Q: What does r²SCAN give for a Zn atom (bonded to 3 O; to 4 O without the defect; 2.59 Å from the defect) at an O vacancy holding one H (charge +1; as H on metal; the missing O was bonded to 1 Ga and 3 Zn; nearest metals Ga at 1.7 Å, Zn at 2.2 Å, Zn at 2.3 Å, Zn at 2.6 Å and Zn at 3.4 Å) in amorphous Ga-Zn-O with Ga:Zn = 1:2 (remark: such values missed their lab check; a learned potential made the glass)?
A: The C_Q(⁶⁷Zn) is 49.2 MHz and the asymmetry ηQ of the quadrupole coupling tensor is 0.68.

Task: estimate the r²SCAN result for a Zn atom (neighbours O at 1.96, 2.07 and 2.09 Å; H at 1.67 Å; nearest metal Zn at 2.84 Å; 1.67 Å from the defect) at an O vacancy holding one H (charge -1; as H on metal; the missing O was bonded to 3 In and 1 Zn; nearest metals In at 1.6 Å, In at 2.0 Å, Zn at 2.3 Å, In at 2.7 Å and In at 3.6 Å) in amorphous In-Zn oxide (In:Zn = 1:3) (remark: such values missed their lab check; a learned potential made the glass; it may ionize in a larger cell; metals trap two of the electrons, and in HSE06 such forms are almost never as stable as charge +1).
Answer: C_Q(⁶⁷Zn) -25.0 MHz and asymmetry ηQ of the quadrupole coupling tensor 0.33